DFT results

Formula & Space group & Case & Functional & Remark & Theoretical band-gap energy [eV] & experiment \\
\hline
rocksalt GaN & Fm3̄m, No. 225 & -4.5% (001) biaxial strain, out-of-plane dimension fixed & HSE06@PBE & doubtful: the step to a band edge, which was taken from another method's bands, may not hold here & 1.89 & unstrained GaN (P63mc): band gap = 3.39 eV (300 K) \\